Q: What does MACE-MPA-0 (machine-learned potential) give for IrRhPt4Al4 in C2/m?
A: The vt (polycrystal) is 2.151 km s⁻¹ and the ΘD (elastic) is 288.8 K.